Simulation summary

regular Si-Si bond near the Si(001)/SiO$_2$ interface (nitrided SiO$_2$), 1.2 Å into the Si from interface 1, total charge 0, reaction: Si-Si + HCl → Si-Cl + H-Si
functional: r2SCAN+rVV10
remark: one path at one site in one model; a route with other bond changes is lower; more than one step, with one saddle converged; not checked against measurements
transition-state energy, E$_{TS}$, with the bare neutral site and HCl in the gas phase as the energy zero: 1.18 eV